DFT results

Within PET-OMAD-S (machine-learned potential), ScInF6 (space group R-3) is found to have a cell volume per atom of 16.2 Å^3/atom. When bulk C (diamond) is measured, the smallest direct gap is 7.3 eV (E0' transition). the bct carbon(101) surface (space group I4/mmm, No. 139) (8.6 Å film, hydrogen-capped) was studied in HSE, where its calculated minimum direct band gap equals 3.842 eV. Al3InGa2Sb6 (space group P1, No. 1) was studied in r²SCAN, where its ΔHf equals -0.23 eV per atom. Within PBE+D4, AuCu2AsSe4 (space group P-42m, No. 111) is found to have a ΔHf of 0.02 eV per atom. Within HSE06@PBE, the In3Ga2P3As2(010) surface (space group Cm, No. 8) (8.3 Å film) is found to have an E_vac − E_CBM of 3.72 eV. MnNiAgGa (space group P4mm, No. 99) was studied in GGA-PBE, where its ΔHf equals -0.04 eV per atom. HfTiSi2 (space group P21/m) was studied in PET-OMAD-S (machine-learned potential), where its ΔHf equals -0.86 eV per atom. Within GGA-PBE, In5Ga3Al2As10 (space group Pm) is found to have a ΔHf of -0.30 eV per atom. Within GGA-PBE, Mg3SnSe4 (space group Pm-3m, No. 221) is found to have a cell volume per atom of 22.9 Å^3/atom. Within WC, the GeSiO4(100) surface (space group Cmmm, No. 65) (15.3 Å film) is found to have an E_vac − E_CBM of 5.21 eV. Within GGA-PBEsol, a neutral Ti vacancy defect in cubic perovskite barium metatitanate (35-atom cell) is found to have a largest on-site spin moment of 0.213 μ_B. thortveitite-type cadmium pyrovanadate was studied in r²SCAN, where its ΔHf equals -2.17 eV per atom. InGa2P3 (space group Cm, No. 8) (under -3.6% of biaxial strain in the (11-20) plane ({110} on the underlying cubic axes)) was studied in GGA-PBE, where its a-axis length equals 6.677 Å, its cell length b equals 4.097 Å and its cell parameter along the c axis equals 9.479 Å. A neutral Pt vacancy defect (next to 6 Te) in mitrofanovite Pt3Te4 (28-atom cell) was studied in r2SCAN+SOC, where its mean density of states in a window of roughly ±0.4 eV centred on EF equals 0.454 states/eV per atom. the CdZnTe2(11-20) surface (space group P3m1, No. 156) (4.5 Å film) was studied in GGA-PBE, where its average nearest-neighbour interatomic distance equals 2.641 Å, its film thickness (nucleus to nucleus) equals 2.917 Å and its separation of the closest pair of atoms equals 2.593 Å. Within LDA, the CuPt-ordered Ga2AsSb(11-20) surface (8.5 Å film) (remark: doubtful: it includes the strain energy of another functional's geometry) is found to have a surface energy σ of 0.66 J/m^2. The (11-20) surface plane of magnesium germanium nitride (MgGeN2) (space group P3m1, No. 156) (4.8 Å film) was studied in HSE, where its E_vac − E_CBM equals 4.02 eV. Within SevenNet-l3i5 (machine-learned potential), HfZr3V2Re6 (space group P3m1, No. 156) is found to have a ΔHf of -0.39 eV per atom. CsRbSb2O6 (space group Fm-3m) was studied in r2SCAN+rVV10, where its mean density of states in a window of roughly ±0.4 eV centred on EF equals 0.114 states/eV per atom. A 2D sheet of Al4Te2SeS was studied in GGA-PBEsol (remark: doubtful), where its ionization energy equals 5.02 eV. Within PET-OMAD-S (machine-learned potential), a neutral Zr vacancy defect in HfZr2TiN4 (space group P4/mmm, No. 123) (32-atom cell, from the pure elements) is found to have a defect formation enthalpy ΔHf of 3.66 eV. A 2D sheet of Sb2S2BrI was studied in HSEsol, where its calculated largest energy gap near the Fermi level equals 2.441 eV and its calculated HOMO-LUMO gap equals 2.441 eV. Within RPBE, Al3GaB2P6 (space group Pm) is found to have a calculated electronic band gap of 0.98 eV. the α-lithium aluminium oxide(11-20) surface (7.0 Å film) was studied in HSE06@PBE, where its ionization energy equals 6.95 eV. the CdHgBeTe3(11-20) surface (space group P3m1, No. 156) (4.5 Å film) was studied in GGA-PBE, where its average nearest-neighbour interatomic distance equals 2.587 Å, its film thickness (nucleus to nucleus) equals 3.065 Å and its separation of the closest pair of atoms equals 2.371 Å. Within GGA-PBE, InAlAsSb (space group P3m1, No. 156) (remark: doubtful: it includes the strain energy of another functional's geometry) is found to have a ΔHf of -0.15 eV per atom. Within GGA-PBE, the La2SnS5(100) surface (space group Pbam, No. 55) (11.9 Å film) is found to have an average nearest-neighbour interatomic distance of 2.689 Å, a film thickness (nucleus to nucleus) of 10.85 Å and a separation of the closest pair of atoms of 2.494 Å. A Bi-on-Te substitution (site 4 of 4) in Cd3HgTe4 (space group R3m, No. 160) (1 in 16) was studied in r2SCAN+rVV10 (remark: doubtful: the moment doesn't fit the electron count, so bands are partly filled on this k-mesh), where its net spin magnetization integrated over the cell equals 0.555 μ_B and its largest on-site spin moment equals 0.170 μ_B. A N-on-O substitution in magnesium monoxide (MgO) (space group I4/mmm, No. 139) (under +0.8% of biaxial strain in the (001) plane, 1 in 27) was studied in LDA (remark: doubtful: it includes the strain energy of another functional's geometry), where its energy of substitution equals 5.85 eV. ScGa2AlN4 (space group Cm) was studied in GGA-PBE, where its εs equals 52.7. CdMnCl4 (space group C2/m) was studied in LDA+U, where its CBM effective mass equals 0.42 m₀. Within GGA-PBEsol, In6P3Sb2As (space group Cm, No. 8) is found to have an a-axis length of 7.496 Å, a cell length b of 12.99 Å, a cell parameter along the c axis of 7.521 Å, a density ρ of 5.289 g/cm³, an average nearest-neighbour interatomic distance of 2.602 Å and an average distance d_avg from As to the 4 nearest atoms of 2.619 Å.